First-principles data

Within r²SCAN+rVV10, the reaction Hf(NMe2)4 → C8H23HfN4* + H* (by C-H scission; Hf(NMe2)4 = tetrakis(dimethylamido)hafnium) at a full inhibitor layer of butylsilane (bound by SiH3(nBu) → SiC4H11* + ½ H2; 4.7 per nm²) on clean (110) surface of tungsten (1.48 nm² supercell) is found to have a transition-state Bader charge of the reacting W atom of 0.30 e, a transition-state Bader charge of the reacting C atom of 0.60 e and a transition-state Bader charge of the reacting H atom of -0.33 e.